Simulation summary

We ran DFT-HSE06 on a nearest-neighbor Be$_\text{Ga}$–Mn$_\text{Ga}$ pair in wurtzite GaN (charge +1, spin 1, about Cs symmetry, nucleus: Ga with 4 N at 1.93 to 2.01 Å, 3.2 Å from the atom with the most spin, mean of 2 alike) (remark: the isotropic part lacks core polarization) and found that its isotropic hf interaction constant a of ⁶⁹Ga is 22.0 MHz and its ⁶⁹Ga anisotropic hyperfine parameter b (A∥ = a + 2b) is 1.87 MHz.
When Be$_\text{Ga}$ in monoclinic Ga$_2$O$_3$ (charge +1, spin 1, on the Ga site with 4 O at a mean 1.84 Å, about C1 symmetry, nucleus: Ga with 6 O at 1.91 to 2.13 Å, 4.25 Å from the atom with the most spin) is calculated with DFT-HSE06 (remark: a lower, rearranged state exists; the isotropic part lacks core polarization), the isotropic hf interaction constant a of ⁶⁹Ga is -15.9 MHz and the ⁶⁹Ga anisotropic hyperfine parameter b (A∥ = a + 2b) is -0.17 MHz.